InGaZnO4 quenched into the amorphous state at 270 K ps⁻¹, O atom (neighbours Zn at 1.93 Å (which has 3 O), Zn at 2.02 Å (4 O), In at 2.10 Å (5 O), In at 2.25 Å (6 O); 2.25 Å from the defect) at an O vacancy (charge +2; the missing O was bonded to 1 In and 3 Zn; nearest metals Zn at 1.9 Å, Zn at 2.1 Å, In at 2.6 Å, Zn at 2.9 Å and Ga at 3.3 Å)
functional: LAK on r2SCAN geometries
remark: such values missed their lab check; a learned potential made the glass; includes a lasting rearrangement of the glass
¹⁷O quadrupole coupling constant (C_Q): 2.59 MHz
η_Q: 0.68